{"formula": "the reaction 13/3 Ni2Al3(s) + Ni(dmap)2(g) → 2/3 Al2O3(s) + 29/3 NiAl(s) + 2 AlN(s) + 4 C(s) + 6 CH4(g)", "case": "dmap: 1-dimethylamino-2-propoxide", "xc": "RPBE//rev-vdW-DF2", "remark": "this method missed its lab check, putting depositions too far uphill", "reaction energy (electronic) [eV]": -14.55, "Gibbs reaction energy at 200 °C, all gases at 1 bar each [eV]": -18.40, "Gibbs reaction energy at 300 °C, all gases at 1 bar each [eV]": -19.07, "Gibbs reaction energy at 400 °C, all gases at 1 bar each [eV]": -19.74}
{"formula": "reaction Mo((CH3)3CN)2(N(CH3)2)2(g) + 2 AlH3(N(CH3)3)(g) → Mo(s) + 2 AlH3(g) + 6 CH3NCH2(g) + 3 C2H6(g)", "xc": "RPBE//rev-vdW-DF2", "remark": "this method missed its lab check, putting depositions too far uphill", "reaction energy (electronic) [eV]": 5.25, "Gibbs reaction energy at 200 °C, all gases at 1 bar each [eV]": -1.67, "Gibbs reaction energy at 300 °C, all gases at 1 bar each [eV]": -2.95, "Gibbs reaction energy at 400 °C, all gases at 1 bar each [eV]": -4.21}
{"formula": "reaction Ir(C2H4)2Cp(g) + 5/6 chd(g) → Ir(s) + 25/18 C6H6(g) + 17/6 C2H4(g)", "case": "chd: 1,3-cyclohexadiene", "xc": "r²SCAN+rVV10//rev-vdW-DF2", "remark": "this method missed its lab check, putting depositions too far uphill", "reaction energy (electronic) [eV]": -0.59, "Gibbs reaction energy at 200 °C, all gases at 1 bar each [eV]": -2.46, "Gibbs reaction energy at 300 °C, all gases at 1 bar each [eV]": -2.82, "Gibbs reaction energy at 400 °C, all gases at 1 bar each [eV]": -3.18}
{"formula": "reaction Cu(P(CH3)3)(acac)(g) + 1/2 [Al(N(CH3)2)3]2(g) → Cu(s) + Al(N(CH3)2)2(acac)(g) + P(CH3)3(g) + CH3NCH2(g) + 1/2 H2(g)", "case": "acac: acetylacetonate", "xc": "rev-vdW-DF2", "remark": "this method missed its lab check, putting depositions too far uphill", "reaction energy (electronic) [eV]": 0.22, "Gibbs reaction energy at 200 °C, all gases at 1 bar each [eV]": -1.47, "Gibbs reaction energy at 300 °C, all gases at 1 bar each [eV]": -1.77, "Gibbs reaction energy at 400 °C, all gases at 1 bar each [eV]": -2.07}
{"formula": "reaction Co(Me-amd)2(g) + 3/2 chd(g) → Co(s) + 13/2 C2H4(g) + 4 HCN(g)", "case": "Me-amd: N,N'-dimethylacetamidinate, chd: 1,3-cyclohexadiene", "xc": "optB88-vdW//rev-vdW-DF2", "remark": "this method missed its lab check, putting depositions too far uphill", "reaction energy (electronic) [eV]": 7.32, "Gibbs reaction energy at 200 °C, all gases at 1 bar each [eV]": 0.54, "Gibbs reaction energy at 300 °C, all gases at 1 bar each [eV]": -0.71, "Gibbs reaction energy at 400 °C, all gases at 1 bar each [eV]": -1.95}
{"formula": "reaction Co(acac)2(g) + 2 SiH2I2(g) → CoSi2(s) + 3/2 CH3CCC(CH3)O(g) + 5/2 CO(g) + 5/2 H2(g) + 4 HI(g)", "case": "acac: acetylacetonate", "xc": "RPBE//rev-vdW-DF2", "remark": "this method missed its lab check, putting depositions too far uphill", "reaction energy (electronic) [eV]": 6.77, "Gibbs reaction energy at 200 °C, all gases at 1 bar each [eV]": 0.56, "Gibbs reaction energy at 300 °C, all gases at 1 bar each [eV]": -0.53, "Gibbs reaction energy at 400 °C, all gases at 1 bar each [eV]": -1.63}
{"formula": "reaction Ni(Me-amd)2(g) + 2/5 (CH3)3CNH2(g) → Ni(s) + 16/5 CH3NHCHCH2(g) + 3/5 N2(g)", "case": "Me-amd: N,N'-dimethylacetamidinate", "xc": "r²SCAN+rVV10//rev-vdW-DF2", "remark": "this method missed its lab check, putting depositions too far uphill", "reaction energy (electronic) [eV]": 1.30, "Gibbs reaction energy at 200 °C, all gases at 1 bar each [eV]": -0.58, "Gibbs reaction energy at 300 °C, all gases at 1 bar each [eV]": -0.95, "Gibbs reaction energy at 400 °C, all gases at 1 bar each [eV]": -1.32}
{"formula": "reaction Zr(CH3O)(MeCp)2(CH3)(g) + 2 SiHCl3(g) + H2(g) → ZrSi2(s) + MeCpH(g) + cyclo[C(CH2)CHCHCHCH](g) + 1/2 C2H4(g) + HCHO(g) + 6 HCl(g)", "case": "MeCpH: 1-methylcyclopentadiene", "xc": "r²SCAN+rVV10//rev-vdW-DF2", "remark": "this method missed its lab check, putting depositions too far uphill", "reaction energy (electronic) [eV]": 10.03, "Gibbs reaction energy at 200 °C, all gases at 1 bar each [eV]": 5.85, "Gibbs reaction energy at 300 °C, all gases at 1 bar each [eV]": 5.08, "Gibbs reaction energy at 400 °C, all gases at 1 bar each [eV]": 4.31}